Simulation summary

| formula | symmetry | system | method | remark | formation energy [eV] |
|---|---|---|---|---|---|
| Cd2HgS3 | P63mc | neutral S-on-Hg antisite, 36-atom cell, from the pure elements | mBEEF | doubtful: it includes the strain energy of another functional's geometry | 2.1 |
| WMo3S6Te2 | Pm | neutral Te interstitial, 24-atom cell, from the pure elements | rVV10 | doubtful: the cells may differ in a second way, such as a distortion that only some of them made, so their differences needn't come from the stated change | 3.0 |